r²SCAN on HSE06 geometries gives magnesium substituting for titanium in rutile TiO<sub>2</sub> (charge -1, spin 1/2, about Cs symmetry, nucleus: O with 3 Ti at 1.93 to 2.01 Å, 2.76 Å from the atom with the most spin, mean of 2 alike) (remark: this charge is never the stable one; in a test radical the isotropic part was over 25% off the all-electron value) an isotropic ¹⁷O hyperfine constant A<sub>iso</sub> of -4.31 MHz and an electron–nuclear dipolar coupling constant T for ¹⁷O (A∥ = A<sub>iso</sub> + 2T) of -4.30 MHz.
DD-PBE0 on HSE06 geometries gives the complex formed by boron substituting for silicon and arsenic substituting for silicon in alpha-quartz SiO<sub>2</sub> (charge -1, spin 1/2, about C1 symmetry, nucleus: O with 1 Si at 1.61 Å and 1 As at 1.76 Å, 1.76 Å from the atom with the most spin) (remark: this charge is never the stable one) an isotropic ¹⁷O hyperfine constant A<sub>iso</sub> of -18.2 MHz, an electron–nuclear dipolar coupling constant T for ¹⁷O (A∥ = A<sub>iso</sub> + 2T) of -4.80 MHz, a C<sub>Q</sub>(¹⁷O) of -7.93 MHz and a Voronoi atomic spin population ρ of 0.024 electrons.
HSE06 gives indium substituting for aluminum in α-Al<sub>2</sub>O<sub>3</sub> (charge +1, spin 1/2, about C1 symmetry, nucleus: O with 3 Al at 1.86 to 2.06 Å and 1 In at 2.37 Å, with the most spin) an isotropic ¹⁷O hyperfine constant A<sub>iso</sub> of -46.2 MHz, an electron–nuclear dipolar coupling constant T for ¹⁷O (A∥ = A<sub>iso</sub> + 2T) of -83.2 MHz, a C<sub>Q</sub>(¹⁷O) of -9.08 MHz, an EFG asymmetry (V<sub>xx</sub> − V<sub>yy</sub>)/V<sub>zz</sub> of 0.31, a Voronoi atomic spin population ρ of 0.515 electrons and a l = 0 projected spin population in the atom's PAW sphere of 0.009 electrons.
PBEsol on HSE06 geometries predicts that carbon substituting for oxygen in monoclinic HfO<sub>2</sub> (charge -1, spin 1/2, on the O site with 4 Hf at a mean 2.20 Å, about C1 symmetry, nucleus: O with 4 Hf at 2.15 to 2.22 Å, 2.69 Å from the atom with the most spin) (remark: this charge is never the stable one) has an isotropic ¹⁷O hyperfine constant A<sub>iso</sub> of -7.82 MHz, an electron–nuclear dipolar coupling constant T for ¹⁷O (A∥ = A<sub>iso</sub> + 2T) of -5.68 MHz, a C<sub>Q</sub>(¹⁷O) of -0.69 MHz and a Voronoi atomic spin population ρ of 0.037 electrons.
HSE06 gives the gallium vacancy in β-Ga<sub>2</sub>O<sub>3</sub> (charge -1, spin 1, on the Ga site with 4 O at a mean 1.84 Å, about C2h symmetry, nucleus: O with 4 Ga at 1.88 to 2.10 Å, 2.74 Å from the atom with the most spin, mean of 4 alike) an isotropic ¹⁷O hyperfine constant A<sub>iso</sub> of -2.22 MHz, an electron–nuclear dipolar coupling constant T for ¹⁷O (A∥ = A<sub>iso</sub> + 2T) of -2.38 MHz, a C<sub>Q</sub>(¹⁷O) of -2.28 MHz, an EFG asymmetry (V<sub>xx</sub> − V<sub>yy</sub>)/V<sub>zz</sub> of 0.40, a Voronoi atomic spin population ρ of 0.024 electrons and a l = 0 projected spin population in the atom's PAW sphere of 0.001 electrons.
r²SCAN on HSE06 geometries gives chlorine substituting for oxygen in monoclinic ZrO<sub>2</sub> in P2<sub>1</sub>/c, No. 14 (charge +2, spin 1/2, on the O site with 3 Zr at a mean 2.09 Å, about C1 symmetry, nucleus: O with 3 Zr at 2.15 to 2.33 Å and 1 Cl at 2.40 Å, with the most spin) (remark: this charge is never the stable one; in a test radical the isotropic part was over 25% off the all-electron value) an isotropic ¹⁷O hyperfine constant A<sub>iso</sub> of -83.8 MHz and an electron–nuclear dipolar coupling constant T for ¹⁷O (A∥ = A<sub>iso</sub> + 2T) of -103 MHz.
PBEsol on HSE06 geometries gives tin substituting for silicon in sinoite (Si<sub>2</sub>N<sub>2</sub>O) (charge -1, spin 1/2, about C1 symmetry, nucleus: O with 1 Si at 1.62 Å and 1 Sn at 2.02 Å, 2.02 Å from the atom with the most spin) (remark: this charge is never the stable one) an isotropic ¹⁷O hyperfine constant A<sub>iso</sub> of -126 MHz, an electron–nuclear dipolar coupling constant T for ¹⁷O (A∥ = A<sub>iso</sub> + 2T) of -28.7 MHz, a C<sub>Q</sub>(¹⁷O) of 3.57 MHz and a Voronoi atomic spin population ρ of 0.191 electrons.
DD-PBE0 on HSE06 geometries gives the zirconium vacancy in ZrSiO<sub>4</sub> in I4<sub>1</sub>/amd, No. 141 (charge -3, spin 1/2, about Cs symmetry, nucleus: O with 1 Si at 1.63 Å and 2 Zr at 2.13 to 2.32 Å, 2.86 Å from the atom with the most spin, mean of 2 alike) (remark: this charge is never the stable one; the state is in doubt) an isotropic ¹⁷O hyperfine constant A<sub>iso</sub> of -3.85 MHz, an electron–nuclear dipolar coupling constant T for ¹⁷O (A∥ = A<sub>iso</sub> + 2T) of -3.51 MHz and a Voronoi atomic spin population ρ of 0.018 electrons.
DD-PBE0 on HSE06 geometries gives the complex formed by fluorine at an interstitial site and fluorine substituting for oxygen in InGaZnO<sub>4</sub> in P2/m, No. 10 (Ga and Zn ordered in rows, charge +1, spin 1/2, on the O site with 2 Ga and 2 Zn at a mean 1.99 Å, about C1 symmetry, nucleus: O with 1 Ga at 1.90 Å and 2 Zn at 2.00 to 2.02 Å, 2.29 Å from the atom with the most spin) an isotropic ¹⁷O hyperfine constant A<sub>iso</sub> of -69.8 MHz, an electron–nuclear dipolar coupling constant T for ¹⁷O (A∥ = A<sub>iso</sub> + 2T) of -74.3 MHz, a C<sub>Q</sub>(¹⁷O) of -6.34 MHz and a Voronoi atomic spin population ρ of 0.455 electrons.
DD-PBE0 on HSE06 geometries gives gold substituting for zinc in ZnO (charge 0, spin 1/2, about Cs symmetry, nucleus: O with 4 Zn at 1.98 to 2.00 Å, 3.02 Å from the atom with the most spin) an isotropic ¹⁷O hyperfine constant A<sub>iso</sub> of -20.9 MHz, an electron–nuclear dipolar coupling constant T for ¹⁷O (A∥ = A<sub>iso</sub> + 2T) of -5.31 MHz, a C<sub>Q</sub>(¹⁷O) of 0.80 MHz and a Voronoi atomic spin population ρ of 0.035 electrons.
DD-PBE0 on HSE06 geometries predicts that copper substituting for hafnium in ordered Hf<sub>0.5</sub>Zr<sub>0.5</sub>O<sub>2</sub> in Pc, No. 7 (polar orthorhombic phase, Hf and Zr in alternate (001) planes, charge +1, spin 2, about C1 symmetry, nucleus: O with 1 Cu at 1.98 Å, 2 Zr at 2.14 to 2.34 Å and 1 Hf at 2.24 Å, 1.98 Å from the atom with the most spin) (remark: this charge is never the stable one; a lower, rearranged state exists) has an isotropic ¹⁷O hyperfine constant A<sub>iso</sub> of -13.7 MHz, an electron–nuclear dipolar coupling constant T for ¹⁷O (A∥ = A<sub>iso</sub> + 2T) of -8.44 MHz, a C<sub>Q</sub>(¹⁷O) of -4.45 MHz and a Voronoi atomic spin population ρ of 0.197 electrons.
PBEsol on HSE06 geometries gives aluminum substituting for lanthanum in A-type La<sub>2</sub>O<sub>3</sub> (charge +1, spin 1/2, about Cs symmetry, nucleus: O with 4 La at 2.38 to 2.44 Å, 2.96 Å from the atom with the most spin, mean of 2 alike) an isotropic ¹⁷O hyperfine constant A<sub>iso</sub> of -1.71 MHz, an electron–nuclear dipolar coupling constant T for ¹⁷O (A∥ = A<sub>iso</sub> + 2T) of -6.06 MHz, a C<sub>Q</sub>(¹⁷O) of -0.85 MHz and a Voronoi atomic spin population ρ of 0.038 electrons.